Simulation summary

Crystal; Case; Theory; Remark; Average ICOHP(O–Al) (added O bound to 3 Al, one or more of which sit over 0.6 Å above it) [eV]; Mean ICOBI per O–Al bond for added O coordinated to 3 Al and lying more than 0.6 Å below at least one of them
initially bare Al(110), after adsorbing 26.7 O per nm²; 0.90 nm² cell; r²SCAN+rVV10; "a rebuilt layer, which a real surface needn't reach; from a provisional projection"; -5.54; 0.51